Calculated properties

At the r2SCAN+rVV10 level, cubic boron arsenide shows a shear modulus of 138 GPa and a Young's modulus of 313 GPa. In experiments on it, the shear modulus is 128 GPa (zincblende, single crystal, averaged) and the Young's modulus is 388 GPa (cubic, single crystal).

At the r²SCAN level, hexagonal LiMoN₂ (No. 194) shows a shear modulus of 75 GPa and a Young's modulus of 197 GPa.

At the r²SCAN level, the (100) surface of YReN3 (Pnma) shows a work function of 4.21 eV.

According to r2SCAN+rVV10, In3AsS3 (Cm) has a density of 4.67 g/cm³ and a cohesive energy of 3.51 eV/atom.

At the r²SCAN level, tetragonal Li₂CoNi₆Ga₃ (No. 139) shows a density of 7.78 g/cm³, an energy above competing phases of 24 meV/atom, a cohesive energy of 3.96 eV/atom and a states at Fermi level of 0.47 per eV per atom.

According to derived from the RPA on the spins' coupling (on r2SCAN+U's orbitals), hexagonal manganese(II) selenide (No. 186) has a lead of the best antiparallel order over parallel spins by the RPA of 57 meV per magnetic atom.

According to r2SCAN+U, SrNiIrO6 (P312) has a formation energy of -1.40 eV/atom.

At the r²SCAN level, tetragonal MgFeAg₂ (No. 123) shows a volume of 16.2 Å³/atom.

At the r2SCAN+U level, MgV2(BO3)2 (Pnnm) shows a theoretical band gap of 2.86 eV.

At the r²SCAN level, orthorhombic Mo₆Fe₅BeB₆ (No. 31) shows a largest atomic moment of 2.21 μB, a magnetisation of 0.00 T, a size of the spin polarisation at Fermi level of 0.00 % and a lead of parallel spins over the best other order of -55 meV per magnetic atom.

At the r2SCAN+rVV10 level, triclinic GaAl₂MoTe₆ (No. 1) shows a formation energy of -0.40 eV/atom.

According to r2SCAN+D4, orthorhombic bismuth(III) selenide (No. 62) has a formation energy of -0.43 eV/atom. Experiment gives Bi2Se3 (R-3m) a formation enthalpy of -33.45 kcal/mol (298 K, thermochemical measurement).